Simulation summary

Within RPBE//rev-vdW-DF2, the reaction AlH3(N(CH3)3)* → AlH3* + N(CH3)3* on Ru(0001) precovered with 1.3 hfac per nm² (1.59 nm² cell, hfac: hexafluoroacetylacetonate) is found to have a saddle-point energy with respect to the gaseous reactant of -1.39 eV.
Within optB88-vdW//rev-vdW-DF2, CH3OH* → CH3O* + H* on Mo(321) already carrying 3.0 × 10¹⁴ (CH3)3CN/cm² (A = 1.67 nm²) (remark: the same calculation in rev-vdW-DF2 missed its lab check on clean surfaces' barriers; the layer has a lower arrangement that the search missed; the search may have missed a lower arrangement of the layer; any barrier to entering the layer is left out) is found to have a saddle-point energy with respect to the gaseous reactant of -0.57 eV.